Computed values

With DFT (r2SCAN), we obtain for the (101) surface of Hf5MoRu4 (space group P4/mmm) (9.5 Å film) a ⟨dNN⟩ of 2.670 Å, a film thickness (nucleus to nucleus) of 8.628 Å and a shortest interatomic distance of 2.563 Å. Calculations on the (100) face of TiVAl2 (space group #139) (7.7 Å thick) with DFT (r2SCAN) yield a ⟨dNN⟩ of 2.676 Å, a film thickness (nucleus to nucleus) of 5.857 Å and a shortest interatomic distance of 2.648 Å. With DFT (r2SCAN), we obtain for the (010) face of Sn2Te5 (space group #12) (4.3 Å thick) a ⟨dNN⟩ of 2.777 Å, a film thickness (nucleus to nucleus) of 2.658 Å and a shortest interatomic distance of 2.740 Å. With DFT (r2SCAN), we obtain for the (100) surface of Cu2GaAsSe4 (space group I-42m) (14.2 Å film) a ⟨dNN⟩ of 2.402 Å, a film thickness (nucleus to nucleus) of 13.95 Å and a shortest interatomic distance of 2.322 Å. With DFT (r2SCAN), we obtain for the (0001) face of La2Pd6B (space group #164) (15.9 Å thick) a ⟨dNN⟩ of 2.325 Å, a film thickness (nucleus to nucleus) of 13.55 Å and a shortest interatomic distance of 2.123 Å. With DFT (r2SCAN), we obtain for the (110) surface of AgSn4Sb5 (space group I4/mmm) (12.0 Å film) a ⟨dNN⟩ of 2.898 Å, a film thickness (nucleus to nucleus) of 10.09 Å and a shortest interatomic distance of 2.730 Å. Calculations on the (11-20) face of Hf3ZrN3 (space group #160) (4.8 Å thick) with DFT (r2SCAN) yield a ⟨dNN⟩ of 2.097 Å, a film thickness (nucleus to nucleus) of 3.203 Å and a shortest interatomic distance of 1.994 Å. Calculations on the (010) face of YSbS3 (space group #11) (8.1 Å thick) with hybrid DFT (HSE06) yield a ⟨dNN⟩ of 2.498 Å, a film thickness (nucleus to nucleus) of 6.719 Å and a shortest interatomic distance of 2.354 Å. With DFT (r2SCAN), we obtain for the (101) surface of θ-Al2Cu (space group I4/mcm) (9.4 Å film) a ⟨dNN⟩ of 2.479 Å, a film thickness (nucleus to nucleus) of 8.075 Å and a shortest interatomic distance of 2.420 Å. Calculations on the (100) surface of BaGa2Ge2 (space group I4/mmm) (13.4 Å film) with DFT (r2SCAN) yield a ⟨dNN⟩ of 2.729 Å, a film thickness (nucleus to nucleus) of 11.33 Å and a shortest interatomic distance of 2.501 Å. Calculations on a (100) slab of RhPt2Zn (~8 Å thick ({110} of the parent tetragonal lattice), outermost Pt replaced by Pd) with DFT (PBEsol) yield a ⟨dNN⟩ of 2.638 Å, a distance between the outermost atomic planes of 5.684 Å and a distance from a substituted site to the nearest host atom in the film of 2.662 Å. With DFT (r2SCAN), we obtain for the (100) face of V2TaNb2C5 (space group #12) (13.3 Å thick) a ⟨dNN⟩ of 2.051 Å, a film thickness (nucleus to nucleus) of 12.06 Å and a shortest interatomic distance of 1.913 Å. With DFT (PBEsol), we obtain for the (001) face of MoPt6Ni5 (space group #71) (5.7 Å thick) a ⟨dNN⟩ of 2.556 Å, a film thickness (nucleus to nucleus) of 3.730 Å and a shortest interatomic distance of 2.526 Å. Calculations on the (010) surface of Ta2VO6 (space group C2/m) (7.4 Å film) with hybrid DFT (HSE06) yield a ⟨dNN⟩ of 1.876 Å, a film thickness (nucleus to nucleus) of 5.959 Å and a shortest interatomic distance of 1.774 Å. Calculations on an ultrathin sheet of silicon monoselenide (space group #36) (2 monolayers) with r2SCAN+D3(BJ) yield a ⟨dNN⟩ of 2.297 Å, a distance between the outermost atomic planes of 11.24 Å and an average layer spacing d_avg of 7.022 Å. Calculations on the (100) surface of Pd8AgTe2 (space group C2/m) (13.8 Å film) with DFT (PBEsol) yield a ⟨dNN⟩ of 2.660 Å, a film thickness (nucleus to nucleus) of 12.49 Å and a shortest interatomic distance of 2.583 Å. Calculations on the (10-10) face of MnHfF6 (space group #148) (8.3 Å thick) with DFT (r2SCAN) yield a ⟨dNN⟩ of 1.963 Å, a film thickness (nucleus to nucleus) of 9.130 Å and a shortest interatomic distance of 1.818 Å. Calculations on the (110) face of Hf3Se (space group #63) (10.1 Å thick) with DFT (r2SCAN) yield a ⟨dNN⟩ of 2.729 Å, a film thickness (nucleus to nucleus) of 8.989 Å and a shortest interatomic distance of 2.686 Å. With DFT (r2SCAN), we obtain for the (11-20) face of thallium arsenic selenide (space group #160) (4.9 Å thick) a ⟨dNN⟩ of 2.659 Å, a film thickness (nucleus to nucleus) of 5.266 Å and a shortest interatomic distance of 2.389 Å. Calculations on the (100) face of ThCrS3 (space group #62) (7.1 Å thick) with DFT (PBEsol) (remark: not the ground state) yield a ⟨dNN⟩ of 2.439 Å, a film thickness (nucleus to nucleus) of 6.298 Å and a shortest interatomic distance of 2.332 Å. Calculations on the (110) face of lutetium tantalate (space group #12) (11.3 Å thick) with hybrid DFT (HSE06) yield a ⟨dNN⟩ of 1.938 Å, a film thickness (nucleus to nucleus) of 10.34 Å and a shortest interatomic distance of 1.822 Å. With DFT (r2SCAN), we obtain for the (001) face of PtAu8 (space group #139) (6.1 Å thick) a ⟨dNN⟩ of 2.842 Å, a film thickness (nucleus to nucleus) of 4.144 Å and a shortest interatomic distance of 2.812 Å. With DFT (r2SCAN), we obtain for the (10-10) face of LaScNi2Ga2 (space group #164) (7.4 Å thick) a ⟨dNN⟩ of 2.524 Å, a film thickness (nucleus to nucleus) of 5.513 Å and a shortest interatomic distance of 2.321 Å. With HSE06+D3, we obtain for an ultrathin sheet of Sb2SeTe2 (space group #10) (3 monolayers) a ⟨dNN⟩ of 2.881 Å, a distance between the outermost atomic planes of 27.84 Å and an average layer spacing d_avg of 10.18 Å.